First-principles data

BN in F-43m, H on N's site, charge -2, H relaxed off the site, like an interstitial beside a vacancy, no free-carrier scattering, 1e20 defects/cm³ | HSE06 (partly with r2SCAN force constants) + T-matrix and Boltzmann transport (remark: the same calculation in r2SCAN missed its lab check on dopants that give free carriers; from a small supercell, whose images affect the defect strongly) | ⟨τ_ph-def⁻¹⟩ at 3 THz (mass difference only): 0.022 ns⁻¹ | ⟨τ_ph-def⁻¹⟩ at 4 THz (mass difference only): 0.068 ns⁻¹ | ⟨τ_ph-def⁻¹⟩ at 6 THz (mass difference only): 0.33 ns⁻¹ | ⟨τ_ph-def⁻¹⟩ at 8 THz (mass difference only): 1.0 ns⁻¹ | ⟨τ_ph-def⁻¹⟩ at 12 THz (mass difference only): 4.4 ns⁻¹ | ⟨τ_ph-def⁻¹⟩ at 16 THz (mass difference only): 16 ns⁻¹